First-principles data

r2SCAN on r2SCAN+rVV10 geometries predicts that the reaction Si-C + H2O → Si-OH + H-C of one molecule with one Si-C bond in Si36N22C28H54 model of a-SiCN:H at 39 at% H (3-bond average, typical sites) (remark: barely checked against measurements; the glass is a bond-switching model; probably about 0.2 eV too low, to judge by coupled cluster on molecules) has an energy of the activated complex relative to the free gas and the bare glass of 2.49 eV and a barrier to reaction from the molecule's energetically most favourable state beside the bond of 2.67 eV. rev-vdW-DF2//r2SCAN+rVV10 gives the reaction [C3H9O3Si]* + HfCl4 → Cl* + [C3H9O3Si]HfCl3* at a full inhibitor layer of trimethoxy(phenyl)silane (bound by SiPh(OMe)3 → SiC9H13O3* + ½ H2; 1.3 per nm²) on bare W(110) (1.48 nm² cell) (remark: not checked against measurements; a lower path may exist; the top may be a constrained point on the way into the layer) an apparent barrier (transition state vs. separated reactants) of -0.75 eV. ωB97M-V//r2SCAN+rVV10 predicts that the reaction [C4H12NSi]* + Ru(acac)2(CO)2 → [C4H12NSi]Ru(acac)2(CO)* + CO (Ru(acac)2(CO)2 = bis(acetylacetonato)dicarbonylruthenium) at a full inhibitor layer of bis(dimethylamino)dimethylsilane (bound by SiMe2(NMe2)2 + H* → SiC4H12N* + C2H7N; 0.7 per nm²) on methylated amorphous SiO2 (a model of SiOCH), with 2.8 Si-CH3 and 1.4 OH per nm² (1.45 nm² cell) (remark: not checked against measurements; one patch of a glass that a learned potential made; the slab may have a lower form) has an apparent barrier (transition state vs. separated reactants) of 1.03 eV, a ΔE‡ (from the adsorbed state) of 1.92 eV, an E(adsorbed products) − E(separated reactants) of -0.25 eV and a ΔE_r for non-interacting reactants going to non-interacting products of -0.10 eV. optB88-vdW//r2SCAN+rVV10 predicts that the reaction O-H* + MoCl5 → O-MoCl4* + HCl at a full inhibitor layer of ethanol (bound by EtOH + OH* → C2H5O* + H2O; 4.7 per nm²), less one molecule per cell, on amorphous Ta2O5 with 4.7 OH per nm² (1.27 nm² cell) (remark: not checked against measurements; a surface atom is drawn up, over an unknown barrier; one patch of a glass that a learned potential made; the slab has a lower form; the top may be a constrained point on the way into the layer) has an apparent barrier (transition state vs. separated reactants) of -0.32 eV and a shift of the transition-state energy by the inhibitor, inhibited less uninhibited surface, each at its best site of 1.79 eV. rev-vdW-DF2 on r2SCAN+rVV10 geometries predicts that the reaction Al-O + H2 → Al-H + H-O of one molecule with one Al-O bond in amorphous Al2O3 (at one 1.83 Å bond picked as typical, with the attacked Al bonded to 5 O, and the leaving O to 3 Al at angles of 98° and 107° to the bond) (remark: barely checked against measurements; a learned potential made the glass; probably about 0.2 eV too low, to judge by coupled cluster on molecules; the search is unsure in glasses with a metal) has an energy of the activated complex relative to the free gas and the bare glass of 2.64 eV. optB88-vdW//r2SCAN+rVV10 predicts that the reaction Mo(PhEt)2 → C16H19Mo* + H* (by C-H scission; Mo(PhEt)2 = bis(ethylbenzene)molybdenum) at a full inhibitor layer of bis(dimethylamino)dimethylsilane (bound by SiMe2(NMe2)2 → SiC6H17N2* + ½ H2; 2.0 per nm²) on clean (110) facet of Mo (cell footprint 1.54 nm²) (remark: not checked against measurements; a structure isn't fully relaxed; the inhibitors move aside, over an unknown barrier) has an apparent barrier (transition state vs. separated reactants) of 0.52 eV, a shift of the transition-state energy by the inhibitor, inhibited less uninhibited surface, each at its best site of 3.38 eV and an E(adsorbed products) − E(separated reactants) of -0.50 eV. HSE06-D3(BJ)//r2SCAN+rVV10 predicts that the reaction N-H* + Mo(C6H6)2 → N-Mo(C6H6)(C6H6·H)* on amorphous Si3N4 with 4.3 NH2 and 4.3 NH per nm² (1.16 nm² cell) (remark: r2SCAN+rVV10 missed its lab check on barriers; a lower path may exist; a structure isn't fully relaxed; an approximate top, which may be no true saddle; its edge-sharing tetrahedra may be unusually reactive; one patch of a glass that a learned potential made; the slab has a lower form) has an apparent barrier (transition state vs. separated reactants) of 1.03 eV. r2SCAN+rVV10 gives the reaction CoCp(CO)2 → C7H4CoO2* + H* (by C-H scission; CoCp(CO)2 = dicarbonyl(cyclopentadienyl)cobalt) at a full inhibitor layer of acetylacetone (enol) (bound by Hacac → C5H7O2* + ½ H2; 2.5 per nm²) on clean (0001) facet of Ru (cell footprint 1.57 nm²) (remark: not checked against measurements; the inhibitors move aside, over an unknown barrier) an apparent barrier (transition state vs. separated reactants) of 0.13 eV, a ΔE‡ (from the adsorbed state) of 0.88 eV, a shift of the transition-state energy by the inhibitor, inhibited less uninhibited surface, each at its best site of 3.35 eV and an E(adsorbed products) − E(separated reactants) of -0.28 eV.